First-principles data

VWO5 in I4mm; DFT-PBE; ρ: 4.419 g/cm3; mean nearest-neighbour distance: 1.835 Å; lattice parameter along the a axis: 5.129 Å; unit-cell edge length c: 8.994 Å; average distance from the V site to its 5 nearest neighbors: 1.843 Å